DFT results

At the PBE+D3(BJ) level, the (100) surface of RbGeCl3 (P21/m) (10.9 Å film) shows an electron affinity (EA) of 1.9 eV.

At the PBE level, the (001) surface of SnSiGe2 (C2/m) (21.3 Å film, hydrogen-capped) shows an electron affinity (EA) of 4.2 eV.

At the PBEsol level, a (001) slab of karrooite (magnesium dititanate) (d_slab = 5.0 Å) shows an electron affinity (EA) of 3.3 eV.

According to PBE, the anatase hafnium(IV) oxide(001) surface (I4₁/amd) (d_slab = 5.3 Å) has an electron affinity (EA) of 2.1 eV. In the lab, HfO2 (phase not stated) shows an electron affinity of 2.7 eV.

At the r2SCAN+D4 level, a sheet of AsPS3 (P21/c) (4 layers) shows an electron affinity (EA) of 3.9 eV.

According to revPBE+D3, the (110) surface of rock-salt BaS (Fm-3m) (20.2 Å film) has an electron affinity (EA) of 1.2 eV. Experiment gives BaS (cubic, Fm-3m) an electron affinity of 0.84 eV (800 K).

According to vdW-DF2, the (001) surface of In2O3 (C2/m) (19.8 Å film) has an electron affinity (EA) of 6.1 eV. In experiments on In2O3 (Ia-3), the electron affinity is 4.5 eV.

According to r2SCAN, an atomically thin sheet of β-gallium monoselenide (3L) has an electron affinity (EA) of 3.9 eV. In the lab, GaSe (phase not stated) shows an electron affinity of 3.35 eV.

At the HSE06@PBE level, a tellurium atom occupying an iodine lattice site (Te_{I}) in a sheet of NbS₂I₂ (8.33% Te substitution) shows an electron affinity (EA) of 4.8 eV.

According to PBE+D3(BJ), an atomically thin sheet of GeAsSe (Pnna) (2L) has an electron affinity (EA) of 3.9 eV.

At the LDA level, a (112̄0) slab of dicesium oxide (Cs₂O) (R3̄m) (d_slab = 8.5 Å) shows an electron affinity (EA) of 0.7 eV. Measurements on Cs2O (R-3m) find an electron affinity of 0.6 eV.

At the PBE level, the ordered Mg₀.₂₅Cd₀.₇₅S₀.₅Se₀.₅(010) surface (Cm) (d_slab = 10.5 Å) shows an electron affinity (EA) of 4.1 eV.

At the RPBE+D3 level, the (0001) surface of alpha-quartz SiO2 (P3121) (12.7 Å film) shows an electron affinity (EA) of 4.3 eV. As measured, SiO2 (amorphous) has an electron affinity of 0.9 eV (298 K).

At the HSE06@PBE level, the ordered Sn₀.₅Si₀.₅O₂(010) surface (Cmmm) (d_slab = 12.9 Å) shows an electron affinity (EA) of 5.2 eV.

At the PBEsol level, the ZnSiCS(112̄0) surface (R3m) (d_slab = 9.9 Å) shows an electron affinity (EA) of 4.0 eV.

According to PBE, the In₂GaN₃(100) surface (Cmc2₁) (d_slab = 15.6 Å) has an electron affinity (EA) of 4.8 eV.

At the HSE06 level, the (110) surface of SnGeTe2 (P4/mmm) (12.2 Å film) shows an electron affinity (EA) of 3.6 eV.

According to r2SCAN+D3(BJ)-ATM, a (112̄0) slab of boron monophosphide (BP) (R3̄m) (d_slab = 9.7 Å) has an electron affinity (EA) of 4.9 eV.

According to r2SCAN, the (010) surface of ScAlN2 (Pmmn) (8.7 Å film) has an electron affinity (EA) of 2.6 eV.

At the PBE level, the ilmenite potassium metaantimonate(112̄0) surface (d_slab = 8.1 Å) shows an electron affinity (EA) of 3.8 eV.

At the LDA level, the wurtzite lithium chloride(101̄0) surface (d_slab = 10.2 Å) shows an electron affinity (EA) of 2.2 eV.

At the LDA level, the (110) surface of elpasolite Cs2KScCl6 (Fm-3m) (11.7 Å film) shows an electron affinity (EA) of 3.2 eV.

At the PBEsol level, an atomically thin sheet of Ga₆Se₃Te₂S (remark: doubtful) shows an electron affinity (EA) of 3.9 eV.

According to PBEsol, the wurtzite indium monoantimonide(112̄0) surface (d_slab = 7.0 Å) has an electron affinity (EA) of 4.1 eV. In experiments on InSb (zincblende, F-43m), the electron affinity is 4.59 eV (298 K).

According to PBE+D3, the ordered Sr₀.₂₅Ca₀.₇₅O(010) surface (C2/m) (d_slab = 6.9 Å) has an electron affinity (EA) of 1.3 eV.

According to r2SCAN, the Li₃PS₂Se₂(100) surface (P4̄2₁m) (d_slab = 12.3 Å) has an electron affinity (EA) of 4.0 eV.

According to LAK, the (11-20) surface of h-MgO (P63/mmc) (10.5 Å film) has an electron affinity (EA) of 2.0 eV. Measurements on MgO (Fm-3m) find an electron affinity of 1 eV.

According to PBEsol, Bi substituting for Ge in a sheet of GeTiO3 (1 in 6) (remark: doubtful) has an electron affinity (EA) of 3.2 eV.

According to PBE, the ordered PbS₀.₂₅Se₀.₅Te₀.₂₅(100) surface (C2/m) (d_slab = 21.3 Å) has an electron affinity (EA) of 4.5 eV.

According to HSE06@PBE, the LaAlH₆(112̄0) surface (R3̄m) (d_slab = 16.1 Å) has an electron affinity (EA) of 2.7 eV.

At the r2SCANh level, the zinc-blende Si₀.₅Ge₀.₅(110) surface (H-terminated 9.9 Å slab) shows an electron affinity (EA) of 3.1 eV.

At the PBE+D3(BJ) level, a sheet of ZrAsBr (P3m1) (1 layer) (remark: doubtful) shows an electron affinity (EA) of 4.4 eV.